Calculated properties

r2SCAN+rVV10 predicts that orthorhombic Y2Te (space group Pnma, #62) has an yttrium 4d occupation number per atom of 2.2, a mean energy of the filled yttrium 4d states measured from the Fermi level of -1.70 eV, a tellurium 5s occupation number per atom of 1.6, a mean energy of the filled tellurium 5s states measured from the Fermi level of -12.58 eV, a tellurium 5p occupation number per atom of 4.4 and a mean energy of the filled tellurium 5p states measured from the Fermi level of -4.36 eV.